Simulation summary

According to PBEsol, ordered AlP<sub>0.6</sub>As<sub>0.4</sub> (space group I-4m2) (-2.25% biaxial strain in the (110) plane) has a strain energy per atom of 8.376 meV per atom and an average in-plane normal stress (+ tensile, − compressive) of -2.859 GPa.